Computed values

Compound  Space group  System  Theory  Remark  Result  experimental value
ZnSiP2  Pna21  -0.75% uniaxial strain along [100]  HSE06  -  optical absorption threshold at 10 per micron 3.487 eV; reflectance at 589 nm 26.46 %; n(589 nm) 3.119; absorption index k at 589 nm 0.000; n(193 nm) 2.214; absorption index k at 193 nm 2.687  unstrained ZnSiP2 (I-42d): refractive index 3.31 (at 600 nm, in the basal plane, 300 K)
monoclinic CdIn4S3  P2/c  -  r2SCAN  doubtful: two programs disagree under PBEsol  length of lattice vector b 8.581 Å  -
cubic MnCsBr3  Pm-3m  -  PET-OMat-S (machine-learned potential)  -  formation enthalpy -1.35 eV per atom  -
Ta3Hf2W3  Immm  -  mBEEF  -  electronic density of states near the Fermi level (within about 0.2 eV) 1.005 states/eV per atom  -
tetragonal HgMgGe2P4  I-4  -  TM  -  average volume per atom 21.9 Å³/atom  -
tetragonal Al4Ni2CoW  P4/mmm  -  PBEsol  -  electronic density of states near the Fermi level (within about 0.2 eV) 0.643 states/eV per atom; near-EF spin polarization -17.47 %; maximum local spin moment 0.620 μ_B  -
BaAl2Ga2O7  P63/m  -  r2SCAN  -  electron effective mass m* 0.38 mₑ  -
orthorhombic V2Ti2CN3  Cmmm  -  PET-OMat-S (machine-learned potential)  -  average volume per atom 9.3 Å³/atom  -
CsNa2Mn2F7  I4/mmm  -  r2SCAN  -  net spin moment 0.00 Bohr magnetons per atom  -
trigonal Zn2Mg4Ba3Sb6  P31m  -2.4% strain along the [11-20] axis, no transverse cell relaxation  PBEsol  -  mh* (harmonic average over directions) 0.188 mₑ; E(ε) − E(0) 4.449 meV atom⁻¹; uniaxial stress (tension positive) -1.954 GPa  -
tetragonal CoRuSc4  P4/mmm  biaxially strained by +1.5% in the (001) plane  PBEsol+DMFT  -  largest screened d-shell local moment in the paramagnetic phase 0.466 μ_B; maximum equal-time d-shell moment 1.459 μ_B; quasi-particle mass in units of the bare band mass 1.371  -
hexagonal MoSnS2Te2  P-6m2  -  rev-vdW-DF2  -  formation enthalpy -0.26 eV per atom  -